| Crystal | Space group | System | Method | Remark | Result |
|---|---|---|---|---|---|
| ordered Ta0.5Nb0.5C | P-6m2 | N incorporated on the C sublattice (NC) (next to 3 Nb and 2 Ta), 1 in 16 | DFT-LDA | doubtful: it includes the strain energy of another functional's geometry | substitution energy -2.2 eV |
| cubic pyrochlore Ca2Ta2O7 | - | Zn incorporated on the Ca sublattice (ZnCa), 1 in 8 | HSE06 hybrid DFT | doubtful: it includes the strain energy of another functional's geometry | substitution energy 3.8 eV |
| C2 La2 O1 | - | (010) surface slab, about 9 Å thick (on the ordered crystal's own axes) | r2SCAN meta-GGA | - | density of states N(E) averaged over approximately EF ± 0.2 eV 0.229 states/eV per atom |
| As1 P2 Pd3 Sr2 | Immm | - | BEEF-vdW | - | density of states N(E) averaged over approximately EF ± 0.4 eV 0.389 states/eV per atom |
| Al2 Ga6 N1 P7 | Pm | neutral vacant Ga site (VGa) (site 4 of 6), 32-atom cell | DFT (PBEsol) | doubtful | net spin magnetic moment per cell 1.05 μB |
| As6 Ca3 Hf2 Zr1 | C2/m | neutral vacant Ca site (VCa) (site 1 of 2), 36-atom cell, from the pure elements | r2SCAN meta-GGA | - | formation enthalpy 4.4 eV |
| As1 Ir1 O1 Y1 | P4/nmm | - | DFT-LDA | - | density of states N(E) averaged over approximately EF ± 0.4 eV 0.326 states/eV per atom |
| F6 Na2 Th1(10-10) | P321 | 15.6 Å film | HISS | - | IP 10.3 eV |